Calculated properties

HSE06-D3(BJ)//r²SCAN+rVV10 gives the reaction O-H* + Ru(EtCp)2 → O-Ru(EtCp)* + EtCpH (first ligand exchange) on hydroxylated (-111) surface of monoclinic HfO2, bearing 2.3 terminal and 2.3 bridging OH groups per square nanometre (1.31 nm² cell) (remark: not checked against measurements; the reference surface relaxed to a lower form) an adsorption energy before reaction (negative if bound) of -1.31 eV, an E(separated products) − E(separated reactants) of 1.87 eV, a best-site reaction energy including product desorption, from separated reactants to separated products (best of the sites found) of 0.54 eV, an energy of reaction from isolated reactants to adsorbed products, before any product desorbs of 0.55 eV and a desorption energy of the gaseous product of 1.32 eV. rev-vdW-DF2//r²SCAN+rVV10 gives the reaction H2O → OH* + H* (dissociative adsorption) on clean W(110) (1.13 nm² cell) (remark: not checked against measurements) an adsorption energy before reaction (negative if bound) of -0.72 eV, an energy of reaction, from isolated reactants to product of -1.87 eV and an energy of reaction from isolated reactants to product, at the best site identified of -2.01 eV. RPBE//r²SCAN+rVV10 gives the ligand transfer F* + Si(CH3)4 → CH3* + SiF(CH3)3, which hands CH3 to a top Hf atom (originally bonded to 6 F) on amorphous HfF4 (1.39 nm² cell) (remark: not checked against measurements; one site of one small amorphous model) an adsorption energy before reaction (negative if bound) of 0.34 eV, an energy of reaction between the separated reactants and the separated products of 0.82 eV, an energy of reaction from the isolated reactants to the adsorbed products, without desorption of 0.95 eV and a product desorption energy of -0.13 eV. RPBE//r²SCAN+rVV10 gives the etch step (*O)2SiF2 + PF5(g) → (*O)SiF3 + *OPF4 (PF5 breaking the Si-O back bond; once the site has reacted with 1 HF) on a-SiO2 (4.1 OH/nm²) (at the Si that starts bonded to F at 1.57, F at 1.58, O at 1.59 and O at 1.61 Å, whose 1.59 Å bond breaks, 1.45 nm² cell) (remark: not checked against measurements; one patch of a glass that a learned potential made; one site of one small amorphous model; the surface is metastable, as it has a lower form) a reactant adsorption energy (negative if bound) of 0.31 eV and a ΔE_rxn from isolated reactants to product of 0.07 eV. rev-vdW-DF2//r²SCAN+rVV10 gives the ligand transfer F* + SnCl4 → Cl* + SnFCl3, which hands Cl to a top Zn atom (originally bonded to 4 F and 1 O) on fluorinated hexagonal wurtzite (P6_3mc) ZnO(10-10) with 11.9 F/nm² (1.34 nm² cell) (remark: not checked against measurements; the surface is metastable, as it has a lower form) an adsorption energy before reaction (negative if bound) of -0.68 eV, an energy of reaction between the separated reactants and the separated products of -0.22 eV, an energy of reaction from the isolated reactants to the adsorbed products, without desorption of -0.89 eV and a product desorption energy of 0.68 eV. RPBE//r²SCAN+rVV10 predicts that the etch step NF3(g) → F (on 1 Si) + NF2 (near the surface, with no covalent bond to it) (NF3 breaking its N-F bond) on Si-Co-Si trilayer termination of clean CoSi2(111) (1.10 nm² cell) (remark: not checked against measurements) has an adsorption energy before reaction (negative if bound) of 0.07 eV. r²SCAN+rVV10 gives the reaction Si2H6(g) + H* → SiH3* + SiH4(g) (exchange with a surface group; the molecule's Si atom gives one of its own H atoms to the leaving group, and takes the surface's) at a surface Si atom on Si(001)-(2×1)-H surface with the in-plane lattice strained +1.5% from its unstrained value (2.44 nm² cell) (remark: not checked against measurements) an adsorption energy before reaction (negative if bound) of -0.36 eV, an E(separated products) − E(separated reactants) of -0.29 eV, an energy of reaction from isolated reactants to adsorbed products, before any product desorbs of -0.44 eV and a desorption energy of the gaseous product of 0.15 eV. HSE06-D3(BJ)//r²SCAN+rVV10 predicts that the etch step (*Si)3CH + HCl(g) → (*Si)2CH2 + *SiCl (HCl breaking the C-Si back bond) on H-covered 4H-SiC(000-1) with one adatom bound to each topmost C (0.98 nm² cell) (remark: not checked against measurements; on the hexagonally stacked one of this polytype's two terraces) has a reactant adsorption energy (negative if bound) of -0.20 eV. RPBE//r²SCAN+rVV10 predicts that the reaction SnCl2(g) → SnCl2* (addition to dangling bonds; the Sn atom bridges the two sites) at the two atoms of one dimer (bare Ge and bare Ge) on H-terminated Si(001)-2×1 (except at the reaction site) (2.36 nm² cell) (remark: not checked against measurements; one of the step's bonds has already formed) has a reactant adsorption energy (negative if bound) of -0.15 eV. ωB97M-V//r²SCAN+rVV10 predicts that the reaction S-H* + Hf(NMe2)4 → S-Hf(NMe2)3* + HNMe2 (first ligand exchange) on 2×1-reconstructed Ge(100) with SH and H sharing each dimer and no alternation of the SH side along the row (1.28 nm² cell) (remark: not checked against measurements; the reference surface relaxed to a lower form) has an adsorption energy before reaction (negative if bound) of -0.69 eV, an E(separated products) − E(separated reactants) of -1.15 eV, an energy of reaction from isolated reactants to adsorbed products, before any product desorbs of -1.63 eV and a desorption energy of the gaseous product of 0.49 eV. rev-vdW-DF2//r²SCAN+rVV10 gives the reaction SiH4(g) → SiH3* + H* (dissociative adsorption; SiH3 goes to the Al adatom and H to the Al rest atom) at an adatom and the nearest rest atom (bare Al and bare Al) on Al-adatom (2 × 2) structure of the clean AlN(0001) surface (1.00 nm² cell) (remark: not checked against measurements) a reactant adsorption energy (negative if bound) of -0.53 eV. RPBE//r²SCAN+rVV10 predicts that the reaction SiH4(g) → SiH3* + H* (dissociative adsorption) at the two atoms of one dimer (bare As and bare As) on clean GaAs(001) β2(2×4) (the dimer is a top one, 2.55 nm² cell) (remark: not checked against measurements) has an adsorption energy before reaction (negative if bound) of 0.16 eV and an energy of reaction, from isolated reactants to product of 0.87 eV. ωB97M-V//r²SCAN+rVV10 gives the reaction O-H* + HfBr4 → O-HfBr3* + HBr (first ligand exchange) on hydroxylated (0001) surface of α-Al2O3 with a bridging OH density of 15.3 nm⁻² (1.37 nm² cell) (remark: not checked against measurements) an adsorption energy before reaction (negative if bound) of -2.96 eV, an E(separated products) − E(separated reactants) of -1.82 eV, a best-site reaction energy including product desorption, from separated reactants to separated products (best of the sites found) of -2.15 eV, an energy of reaction from isolated reactants to adsorbed products, before any product desorbs of -2.22 eV and a desorption energy of the gaseous product of 0.40 eV. ωB97M-V//r²SCAN+rVV10 predicts that the etch step ClF3(g) → ClF2 (on 1 O) + F (on 1 Ti) (ClF3 breaking its Cl-F bond) on bare rutile-phase TiO2(110) slab (1.15 nm² cell) (remark: not checked against measurements; sensitive to the slab's thickness) has an adsorption energy before reaction (negative if bound) of -0.74 eV and a reaction energy referenced to the separated reactants of -1.83 eV. rev-vdW-DF2//r²SCAN+rVV10 gives the reaction GeH4(g) → GeH3* + H* (dissociative adsorption) at the two atoms of one dimer (bare Si and bare Si) on Si0.75Ge0.25 (001) surface, 2×1 reconstruction, no adsorbates (2.41 nm² cell) (remark: not checked against measurements; one random arrangement of the alloy) an adsorption energy before reaction (negative if bound) of -0.49 eV and an energy of reaction, from isolated reactants to product of -2.11 eV. ωB97M-V//r²SCAN+rVV10 gives the reaction N-MoCl4* + N2H4 → N-MoCl3(NHNH2)* + HCl (co-reactant's ligand exchange; following N-H* + MoCl5 → N-MoCl4* + HCl; the grafted Mo is bonded to one N of the surface; one surface proton has also moved) on β-Si3N4(0001) with 6.0 NH2 and 6.0 NH per nm² (1.50 nm² cell) (remark: not checked against measurements) an adsorption energy before reaction (negative if bound) of -0.99 eV, an E(separated products) − E(separated reactants) of 0.58 eV, a best-site reaction energy including product desorption, from separated reactants to separated products (best of the sites found) of 0.54 eV, an energy of reaction from isolated reactants to adsorbed products, before any product desorbs of 0.23 eV and a desorption energy of the gaseous product of 0.35 eV.